First-principles data

one CO molecule on free-standing monolayer h-BN with a four-atom hole (one N and its three neighbours) whose 6 rim atoms are replaced by O, at the transition state for passing through by r2SCAN+rVV10 -> centre-of-mass distance to the sheet's mid-plane 0.17 Å, in-plane separation between the molecular center of mass (COM) and the center of the defect 0.01 Å, acute angle between the line from the molecule's O to its C and the sheet's normal 2 degrees, QTAIM charge of the molecule -0.01 e, minimum distance between C of the molecule and O of the sheet 2.70 Å, shortest distance from the molecule's O to the sheet's O 2.61 Å